r2SCAN run on wolframite-type ScTaO4 (P2/c) finished: electronic permittivity by r2SCAN = 4.66
r2SCAN run on NaBeB3O6 (Pna21, no. 33) finished: electronic permittivity by r2SCAN = 2.33
r2SCAN run on CaGa2AlON3 (P63mc, no. 186) finished: electronic permittivity by r2SCAN = 4.72
r2SCAN run on ordered Ga0.2Al0.8P (Cmc21, no. 36) finished: electronic permittivity by r2SCAN = 7.74
r2SCAN run on ordered K0.5Na0.5SnCl3 (R3, no. 146) finished: electronic permittivity by r2SCAN = 3.30
r2SCAN run on HfOS (P4/nmm, no. 129) finished: electronic permittivity by r2SCAN = 8.34
r2SCAN run on wurtzite CuCl (P63mc) finished: electronic permittivity by r2SCAN = 4.46; vs experiment: CuCl (zincblende, F-43m): electronic permittivity = 3.57
r2SCAN run on FrH (Fm-3m, no. 225) finished: electronic permittivity by r2SCAN = 3.17
r2SCAN run on Sc2O2S (P63/mmc, no. 194) finished: electronic permittivity by r2SCAN = 5.81
r2SCAN run on ordered Hf0.75Zr0.25O2 (I-42m, no. 121) finished: electronic permittivity by r2SCAN = 4.81
r2SCAN run on Be4B6O12S (I-43m) finished: electronic permittivity by r2SCAN = 3.05
r2SCAN run on LaInS2 (R-3m, no. 166) finished: electronic permittivity by r2SCAN = 7.17
r2SCAN run on BiB2S4 (P4/nnc, no. 126) finished: electronic permittivity by r2SCAN = 7.14
r2SCAN run on SrZnO2 (I-4m2) finished: electronic permittivity by r2SCAN = 4.06
r2SCAN run on ZnBe2Se3 (Imm2, no. 44) finished: electronic permittivity by r2SCAN = 5.86
r2SCAN run on Mg3BeS4 (I-42m, no. 121) finished: electronic permittivity by r2SCAN = 4.05
r2SCAN run on ordered BeSe0.5S0.5 (P-4m2, no. 115) finished: electronic permittivity by r2SCAN = 5.26
r2SCAN run on Cs2HgSnTe4 (I-42m, no. 121) finished: electronic permittivity by r2SCAN = 6.48
r2SCAN run on Sr2CdP2 (Cmc21, no. 36) finished: electronic permittivity by r2SCAN = 8.02
r2SCAN run on InPS4 (I-4, no. 82) finished: electronic permittivity by r2SCAN = 5.32
r2SCAN run on GeS2 (Pmc21, no. 26) finished: electronic permittivity by r2SCAN = 5.39
r2SCAN run on chalcopyrite ZnSiAs2 (I-42d, no. 122) finished: electronic permittivity by r2SCAN = 10.92; vs experiment: electronic permittivity = 10.308 (in the basal plane)
r2SCAN run on BaSrScGaO5 (Cc, no. 9) finished: electronic permittivity by r2SCAN = 3.80
r2SCAN run on Zn4In2As3I5 (Pmm2) finished: electronic permittivity by r2SCAN = 6.89
r2SCAN run on Cs2BeGeTe4 (Cc, no. 9) finished: electronic permittivity by r2SCAN = 6.04
r2SCAN run on YFe3RhAs12 (P2/c) finished: electronic permittivity by r2SCAN = 25.26
r2SCAN run on Ta(AsO3)(TeO3) (P21, no. 4) finished: electronic permittivity by r2SCAN = 4.48
r2SCAN run on HgV2O6 (Pbcn) finished: electronic permittivity by r2SCAN = 6.82
r2SCAN run on GeSe (Cmc21) finished: electronic permittivity by r2SCAN = 23.83
r2SCAN run on Ca4MgAl10C10 (C2/m) finished: electronic permittivity by r2SCAN = 7.91
r2SCAN run on LiInSe2 (Fd-3m, no. 227) finished: electronic permittivity by r2SCAN = 7.39
r2SCAN run on Al2Ti2SnSi2O13 (P312, no. 149) finished: electronic permittivity by r2SCAN = 3.59